Compound & Case & Theory & Remark & Result \\
\hline
bare (0001) face of ruthenium & reaction [C6H17N2Si]* + HfCp2Me2 → Me* + [C6H17N2Si]Hf(C5H5)2Me* (HfCp2Me2 = bis(cyclopentadienyl)dimethylhafnium) at a full inhibitor layer of bis(dimethylamino)dimethylsilane (bound by SiMe2(NMe2)2 → SiC6H17N2* + ½ H2; 1.9 per nm²), less one molecule per cell,, 1.57 nm² supercell & r2SCAN+rVV10 & not checked against measurements & final-state energy with products adsorbed, relative to reactants at infinite separation 0.25 eV \\
bare (0001) face of cobalt & reaction Ru(chd)(CO)3 → Ru(CO)3* + chd* (Ru(chd)(CO)3 = tricarbonyl(1,3-cyclohexadiene)ruthenium), 0.84 nm² supercell & rev-vdW-DF2//r2SCAN+rVV10 & r2SCAN+rVV10 missed its lab check on barriers; from a constrained structure, not a true saddle & reaction barrier from the adsorbed state 0.99 eV; transition-state energy relative to the separated reactants -1.60 eV \\
amorphous SiO2 with 4.1 OH per nm² & reaction [C8H18O3P]* + Ru(tmm)(CO)3 → [C8H18O3P]Ru(tmm)(CO)2* + CO (Ru(tmm)(CO)3 = tricarbonyl(trimethylenemethane)ruthenium) at a full inhibitor layer of octylphosphonic acid (bound by OctPO3H2 + OH* → PC8H18O3* + H2O; 4.1 per nm²), 1.45 nm² cell, gas at 10 Pa & transition-state theory on ωB97M-V//r2SCAN+rVV10 & not checked against measurements; from a constrained structure, not a true saddle; one patch of a glass that a learned potential made; the slab has a lower form; with estimated vibrations & Arrhenius activation energy of the surface reaction starting from the adsorbed state at 250 °C 4.38 eV; decadic logarithm of the rate coefficient in s⁻¹ for reaction out of the adsorbed state at 250 °C -30.2; log10 γ (γ = reaction probability per collision) at 250 °C -42.5 \\
bare (111) face of copper & reaction [C8H17O3P]H* + RuO4 → [C8H17O3P]RuO3(OH)* at a full inhibitor layer of octylphosphonic acid (bound by OctPO3H2 → PC8H18O3* + ½ H2; 5.4 per nm²), less one molecule per cell,, 1.48 nm² supercell & r2SCAN+rVV10 & not checked against measurements; the reference layer relaxed to a lower form; the top may be a constrained point on the way into the layer & transition-state energy relative to the separated reactants -0.30 eV \\
bare TiN(100) slab & reaction MoO2Cl2 → MoO2Cl* + Cl* at a full inhibitor layer of 1,2-ethanedithiol (bound by ethanedithiol → C2H5S2* + ½ H2; 3.4 per nm²), less one molecule per cell,, 1.78 nm² supercell & rev-vdW-DF2//r2SCAN+rVV10 & not checked against measurements; an unconfirmed saddle; the reference layer relaxed to a lower form & transition-state energy relative to the separated reactants -1.84 eV; reaction barrier from the adsorbed state 0.72 eV; transition-state destabilization by the inhibitor (positive if raised), inhibited minus uninhibited surface at their respective best sites 1.41 eV \\
hydroxyl-covered hexagonal La$_{2}$O$_{3}$(0001) (OH coverage 10.0 nm⁻²) & reaction [C4H9S]* + MoCl5 → Cl* + [C4H9S]MoCl4 at a full inhibitor layer of butanethiol (bound by BuSH + OH* → C4H9S* + H2O; 5.8 per nm²), in-plane cell area 1.20 nm², pressure of the gas 10 Pa & transition-state theory on optB88-vdW//r2SCAN+rVV10 & not checked against measurements; a higher saddle may lie on the way; an unconfirmed saddle; other bonds change too; the slab has a lower form; the surface has many forms, and lower ones may exist; with estimated vibrations & log10 of the rate constant of the reverse reaction in s⁻¹ at 400 °C -19.8 \\
bare (110) face of tungsten & reaction HfCp(OMe)3 → Hf(C5H5)(OMe)2* + OMe* (HfCp(OMe)3 = (cyclopentadienyl)trimethoxohafnium) at a full inhibitor layer of aniline (bound by aniline → C6H6N* + ½ H2; 2.7 per nm²), 1.48 nm² supercell & optB88-vdW//r2SCAN+rVV10 & not checked against measurements; from a constrained structure, not a true saddle & transition-state energy relative to the separated reactants 2.07 eV; reaction barrier from the adsorbed state 3.11 eV; transition-state destabilization by the inhibitor (positive if raised), inhibited minus uninhibited surface at their respective best sites 4.89 eV \\
non-crystalline HfO$_{2}$ with 6.7 surface OH groups per square nanometer & reaction [C4H9S]* + Hf(NO3)4 → NO3* + [C4H9S]Hf(NO3)3 at a full inhibitor layer of butanethiol (bound by BuSH + OH* → C4H9S* + H2O; 3.3 per nm²), less one molecule per cell,, 1.19 nm² supercell & rev-vdW-DF2//r2SCAN+rVV10 & not checked against measurements; one patch of a glass that a learned potential made & energy of the separated products relative to the separated reactants 0.85 eV \\
amorphous MoO3 with 4.1 OH per nm² (a model of molybdenum's native oxide), carrying the product of O-H* + MoO2Br2 → O-MoO2Br* + HBr & reaction MoO2Br* + H2 → MoHOBr(OH)*, 1.46 nm² cell & r2SCAN+rVV10 & not checked against measurements; from a constrained structure, not a true saddle; one patch of a glass that a learned potential made; the precursor's own reaction is doubtful; the reference surface relaxed to a lower form & transition-state energy relative to the separated reactants 1.74 eV \\
amorphous Si$_{3}$N$_{4}$ with surface densities of 4.3 NH$_{2}$ and 4.3 NH per nm² & reaction N-H* + Ru(EtCp)2 → N-Ru(EtCp)* + EtCpH (Ru(EtCp)2 = bis(ethylcyclopentadienyl)ruthenium) at a full inhibitor layer of (3-aminopropyl)triethoxysilane (bound by APTES → SiC9H22NO3* + H*; 1.7 per nm²), in-plane cell area 1.16 nm², pressure of the gas 10 Pa & transition-state theory on optB88-vdW//r2SCAN+rVV10 & not checked against measurements; its edge-sharing tetrahedra may be unusually reactive; one patch of a glass that a learned potential made; the reference layer relaxed to a lower form; the separated products may be too high; the slab has a lower form; with estimated vibrations & log10[k$_{des}$(product) (s⁻¹)] at 250 °C 12.1 \\
wurtzite ZnO(0001) surface hydroxylated with 5.6 OH/nm² at bridging sites & reaction O-[C3H9Si]* + MoO2Cl2 → O-MoOCl2(O[C3H9Si])* at a full inhibitor layer of (dimethylamino)trimethylsilane (bound by SiMe3(NMe2) + H* → SiC3H9* + C2H7N; 2.8 per nm²), less one molecule per cell,, 1.44 nm² supercell & rev-vdW-DF2//r2SCAN+rVV10 & not checked against measurements; an unconfirmed saddle; other bonds change too; the polar slab has an unscreened field & transition-state energy relative to the separated reactants 0.16 eV; reaction barrier from the adsorbed state 2.16 eV \\
bare (110) face of molybdenum & triisobutylaluminium adsorbed on a full inhibitor layer of butanethiol (bound by BuSH → C4H9S* + ½ H2; 5.9 per nm²), in-plane cell area 1.54 nm², pressure of the gas 10 Pa & transition-state theory on rev-vdW-DF2//r2SCAN+rVV10 & not checked against measurements; with estimated vibrations & log10(equilibrium coverage) of the molecularly adsorbed species at 250 °C, as a fraction of sites and with reactions neglected -10.3 \\
Si(100)-(2×1), with one NH2 and one H on each dimer, and every NH2 on the same side of the row & (cyclopentadienyl)tris(dimethylamido)hafnium adsorbed, 1.18 nm² cell & transition-state theory on r2SCAN+rVV10 & not checked against measurements & E$_{a}$(molecular desorption, 250 °C) in the Arrhenius rate law 0.66 eV; log10 of the prefactor of molecular desorption in s⁻¹ at 250 °C 19.3; base-10 logarithm of the rate constant for desorption of the intact molecule in s⁻¹ at 150 °C 11.4; base-10 logarithm of the rate constant for desorption of the intact molecule in s⁻¹ at 250 °C 13.0 \\
Si0.5Ge0.5(100)-(2×1), with one H on each dimer atom & reaction Si-H* + MoCl5 → Si-Cl* + MoHCl4, 1.22 nm² cell & optB88-vdW//r2SCAN+rVV10 & r2SCAN+rVV10 missed its lab check on barriers; one random arrangement of the alloy; the saddle may be that of another motion & reaction barrier from the adsorbed state 0.64 eV; transition-state energy relative to the separated reactants -0.35 eV \\
bare (111) face of platinum & reaction Ru(cymene)(chd) → C16H21Ru* + H* (by C-H scission; Ru(cymene)(chd) = (1,3-cyclohexadiene)(p-cymene)ruthenium), in-plane cell area 1.07 nm², pressure of the gas 10 Pa & transition-state theory on optB88-vdW//r2SCAN+rVV10 & r2SCAN+rVV10 missed its lab check on sticking probabilities; a higher saddle may lie on the way; crowded by its periodic images; its electronic state is in doubt; the adsorbed molecule has a nearly broken bond & Arrhenius activation energy of the surface reaction starting from the adsorbed state at 250 °C 1.00 eV; decadic logarithm of the rate coefficient in s⁻¹ for reaction out of the adsorbed state at 250 °C 3.0 \\
wurtzite CoO(0001) with 5.7 bridging OH per nm² (a model of cobalt's native oxide) & reaction MoCl5 → MoCl4* + Cl* at a full inhibitor layer of 3-hexyne (bound by hexyne + H* → C6H11*; 2.8 per nm²), 1.40 nm² cell & HSE06-D3(BJ)//r2SCAN+rVV10 & not checked against measurements; from a constrained structure, not a true saddle; its electronic state is in doubt; the adsorbed precursor is ionized, so this holds only at about one per cell & reaction barrier from the adsorbed state 1.29 eV \\
amorphous WO$_{3}$ surface bearing 4.1 OH groups per square nanometer, a model of the native oxide on W metal & reaction [C4H9O3P]H* + MoO2Cl2 → [C4H9O3P]MoO2Cl* + HCl at a full inhibitor layer of butylphosphonic acid (bound by BuPO3H2 + OH* → PC4H10O3* + H2O; 1.4 per nm²), 1.46 nm² supercell & optB88-vdW//r2SCAN+rVV10 & not checked against measurements; one patch of a glass that a learned potential made & transition-state energy relative to the separated reactants -0.23 eV; reaction barrier from the adsorbed state 0.60 eV; final-state energy with products adsorbed, relative to reactants at infinite separation -0.52 eV; energy of the separated products relative to the separated reactants -0.15 eV \\
hydroxylated monoclinic ZrO2(-111), with 4.5 bridging OH per nm², carrying the product of Mo(PhEt)2 → Mo(PhEt)* + PhEt & H2 adsorbed, in-plane cell area 1.33 nm², pressure of the gas 10 Pa & transition-state theory on optB88-vdW//r2SCAN+rVV10 & not checked against measurements; the precursor's own reaction is doubtful & log10(equilibrium coverage) of the molecularly adsorbed species at 250 °C, as a fraction of sites and with reactions neglected -7.6 \\
bare cubic TaN(100), distorted & reaction [C2H5O]* + HfCl4 → Cl* + [C2H5O]HfCl3 at a full inhibitor layer of ethanol (bound by EtOH → C2H5O* + ½ H2; 7.8 per nm²), 1.54 nm² cell, gas at 10 Pa & transition-state theory on optB88-vdW//r2SCAN+rVV10 & not checked against measurements; a structure isn't fully relaxed; from a constrained structure, not a true saddle; its electronic state is in doubt; the ideal slab's distortion is peculiar to this cell; with estimated vibrations & decadic logarithm of the rate coefficient in s⁻¹ for reaction out of the adsorbed state at 250 °C -35.6 \\